Computed values

HSE06 at r²SCAN's lattice predicts that the carbon-zirconium pair (C(Si)–Zr(Si)) in quartz (silica) [P3221, #154] (q = 0, point group C1) (remark: the structure may be metastable in r2SCAN) has a mean separation of the defect's carbon atom from 3 neighbouring oxygen atoms of 1.372 Å.
HSE06 at r²SCAN's lattice predicts that the carbon-zinc pair (C(Al)–Zn(Al)) in alpha-alumina [R-3c, #167] (q = +2, point group C1) has a mean separation of the defect's carbon atom from 3 neighbouring oxygen atoms of 1.290 Å.
RPBE at r²SCAN's lattice gives the carbon-tin pair (C(O)–Sn(Hf)) in m-hafnium oxide (charge state +4, 3-fold coordinated O site, C1 symmetry) a mean separation of the defect's carbon atom from 3 neighbouring oxygen atoms of 1.298 Å.
HSE06 at r²SCAN's lattice predicts that carbon at an interstitial site (C(i)) in β-gallium oxide (charge state +4, Cs symmetry) (remark: further local modes may be missing) has a mean separation of the defect's carbon atom from 3 neighbouring oxygen atoms of 1.285 Å.